According to r2SCAN, K substituting for Mo in amorphous Mo₂C (averaged over sites) (remark: a learned potential made the glass) has a Bader charge on the K atom of 0.48 e, an atoms-in-molecules (AIM) volume of K of 12.8 Å^3, a magnetic moment on K of 0 Bohr magnetons and a NN distance around K of 2.52 Å.
At the r2SCAN level, an extra K atom in amorphous Ti42Si8N50 (relaxed from the largest voids, mean over sites) (remark: a learned potential made the glass) shows a q_Bader(K) at the lowest-barrier saddle point of 0.68 e, an atomic volume of K from Bader analysis, saddle point of the easiest hop of 14.9 Å^3, a magnetic moment of K at the saddle point of the jump with the lowest migration barrier of 0 Bohr magnetons and a nearest-neighbor distance of K at the saddle point of the lowest-barrier hop of 2.41 Å.
According to r2SCAN, vacancy-mediated migration of K in W (space group Im3̄m) (replacing tungsten, with a tungsten-site vacancy as its partner) has a Bader charge of K in the lowest-energy configuration of 0.45 e, a local magnetic moment on K in the most stable configuration of 0 Bohr magnetons, a ΔV_rel (ground state) of 0.7 Å^3 and a nearest potassium-tungsten separation in the lowest-energy state of 2.70 Å.